First-principles data

Crystal  Space group  System  observed  Method  Remark  Result
carbon  C2/m  -  C (diamond, Fd-3m): smallest direct gap = 7.2 eV (298 K)  HSE  -  computed min. direct gap 5.961 eV
CsCrSO6  P312  -  -  LAK  -  largest on-site spin moment 1.312 μB
dibismuth triselenide  P31c  -1% biaxial strain in the (10-10) plane  unstrained Bi2Se3 (R-3m): electron mass = 0.16 m_e (density-of-states, from transport, extrapolated to band edge)  HSE  -  CBM effective mass 0.23 m0
layered perovskite Sr2RuO4  I4/mmm  -  -  GGA-PBEsol  -  enthalpy of formation -2.23 eV atom⁻¹
BeAg2SnSe4  I-4  -  -  r²SCAN  -  enthalpy of formation -0.45 eV atom⁻¹
Fe6AlSnC2  P4/mmm  P4/mmm order with 33% unlike pairs  -  r²SCAN  -  crystal density 7.390 g/cm^3; average nearest-neighbor distance ⟨d_NN⟩ 2.071 Å
CdPbSeTe  P4/nmm  at 4 GPa  -  GGA-PBEsol  doubtful: two programs disagree under PBEsol  Im(ñ) at 589 nm 3.420
C22H8S6  P-1  -  -  r2SCAN+rVV10  -  hole conductivity effective mass (directional harmonic mean) 4.594 m0